Calculated properties

Ir3Zn7 in P-1 by r²SCAN+rVV10 → electronic density of states near the Fermi level (within about 0.4 eV) 0.282 states/eV per atom